DFT results

[Boltzmann equation in r2SCAN] AgSbO3 (F-43m), temperature: 300: Tr(κ_L)/3 (r2SCAN, T = 300 K) = 1.57 W/mK, r2SCAN BTE phonon thermal conductivity κ_ph in the direction of poorest heat conduction at 300 K = 1.57 W/mK, max-to-min anisotropy ratio of the phonon thermal conductivity at 300 K from r²SCAN BTE calculations = 1.00, mean relative phonon linewidth at 300 K (r2SCAN) = 6.2 %, coherence fraction κ_C/(κ_P + κ_C) at 300 K from r2SCAN BTE calculations = 45.16 %
[optB86b-vdW] AlSiTe (R-3m, #166): ΔE_f = -0.24 eV/atom
[r2SCAN+rVV10] W7MoSe16 (P-6m2), (10-13) surface (remark: may be polar): surface energy = 0.95 J/m2
[r²SCAN] PtIr4OsTa3Y3Sb6 (Pmm2, #25), (100) facet (remark: may be polar): surface energy = 1.60 J/m2
[r2SCAN+rVV10] Ru3ReMg4B16 (Pm, #6): ΔE_f = -0.24 eV/atom
[r²SCAN] TaHfSi (I4/mmm, #139): magnetic moment per atom = 0.00 μB/atom
[r²SCAN] TaSm6O12 (R-3, #148) (remark: without LO-TO splitting): highest optical phonon frequency at Γ = 743 cm-1
[r2SCAN+U] CuPdO2 (Pmmm): shear modulus G = 25 GPa, Young's modulus of elasticity = 72 GPa
[r²SCAN] ZnCu2S3 (Cc, #9): mean atomic volume = 18.0 Å³ per atom
[Boltzmann equation in r2SCAN+U] dinickel orthosilicate spinel, temperature: 300 (remark: without scattering by spins): average lattice thermal conductivity at 300 K (r2SCAN+U) = 29.1 W/mK, lattice thermal conductivity along the least conductive direction at 300 K (BTE, r2SCAN+U) = 29.09 W/mK, κ_lat anisotropy ratio (max/min) at 300 K from BTE calculations using r2SCAN with a Hubbard U correction = 1.00
[r²SCAN] In3Ca9O2 (P-3m1, #164), (10-13) facet: work function Φ = 2.78 eV
[r²SCAN] MAX-phase GaSc2C: magnetic moment per atom = 0.00 μB/atom
[DD-r2SCANH with spin-orbit coupling] Q-phase sodium metaniobate: difference between the lowest direct and fundamental band gaps (E_dir − E_g) in DD-r2SCANH = 0.00 eV
[r2SCAN+rVV10] PdNa2TeSe (Imm2, #44), (001) facet: surface energy = 0.47 J/m2
[derived from AMSET without the carriers' screening of phonons (r2SCAN's bands fitted to HSE06's, with spin-orbit coupling), and from the phonons' Boltzmann equation (r2SCAN)] Bi2SnMg4Ca (Amm2, #38): dimensionless figure of merit at 900 K, optimised over electron concentration, with the phonon thermal conductivity scaled from 300 K = 0.96
[HSE06 with spin-orbit coupling where it matters, over all directions] AlSi4C4N (Pmc21): m_e* = 0.46 m_0